formula & space group & system & method & result \\
\hline
Sc$_{3}$Ru$_{2}$Pt & P-3m1 & Ag incorporated on the Pt sublattice (Ag$_\text{Pt}$), 1 in every 6 substituted & r2SCAN & lattice constant a 4.557 Å; lattice constant c 11.14 Å; mean distance from the doped site to its 14 nearest neighbours 3.002 Å; change in volume per atom 0.633 % \\
SrV2O5 & Pmmn & Fe substituting for V, 1 in 8 & r2SCAN & lattice constant a 3.696 Å; lattice constant b 11.23 Å; lattice constant c 5.117 Å; mean distance from the doped site to its nearest neighbour 1.764 Å; change in volume per atom -0.080 % \\
monoclinic Nb6C5 & C2/m & Ta substituting for Nb (site 1 of 2), 1 in 18 & r2SCAN & lattice constant a 5.489 Å; lattice constant b 9.489 Å; lattice constant c 5.478 Å; mean distance from the doped site to its 5 nearest neighbours 2.196 Å; change in volume per atom -0.102 % \\
Cs$_{2}$Tl$_{3}$Br$_{5}$ & C2/m & - & r2SCAN & lattice constant a 17.52 Å; lattice constant b 4.781 Å; lattice constant c 12.46 Å \\